Task: estimate the MS-B86bl result for Nb₄Ti₄Ta (Fmm2, No. 42) (remark: doubtful: it includes the strain energy of another functional's geometry).
Answer: energy of mixing ΔE_mix (reference states: Ta₅Nb₄ and Ti₅Nb₄, both in space group Fmmm) 11.25 meV/atom